* bare (111) face of rhodium, reaction HfCl4 → HfCl3* + Cl*, 10 Pa gas pressure, 0.99 nm² cell: transition-state theory on rev-vdW-DF2//r²SCAN+rVV10 (remark: this method missed its lab check on sticking probabilities; its electronic state is in doubt; r2SCAN+rVV10's magnetism here may be an artefact) Arrhenius activation energy E_a with the adsorbed state as initial state, T = 250 °C 0.19 eV, log10 of the surface reaction rate constant relative to the adsorbed state, k in s⁻¹, T = 250 °C 10.9, log10(k_rev/s⁻¹) at 250 °C 11.2, log10 of the gross forward rate per site in s⁻¹ at 250 °C, not corrected for the reverse reaction 4.1
* amorphous Al2O3 with 7.2 OH per nm², reaction O-H* + MoF6 → O-MoF5* + HF at a full inhibitor layer of bis(dimethylamino)dimethylsilane (bound by SiMe2(NMe2)2 + H* → SiC4H12N* + C2H7N; 1.8 per nm²), less one molecule per cell,, 1.11 nm² cell, gas at 10 Pa: transition-state theory on rev-vdW-DF2//r²SCAN+rVV10 (remark: not checked against measurements; one patch of a glass that a learned potential made; the slab has a lower form; with estimated vibrations) Arrhenius activation energy E_a with the adsorbed state as initial state, T = 400 °C 0.50 eV, log10 of the surface reaction rate constant relative to the adsorbed state, k in s⁻¹, T = 400 °C 9.5, log10(k_rev/s⁻¹) at 400 °C 5.2, log10 of the reactive uptake coefficient at 400 °C -2.5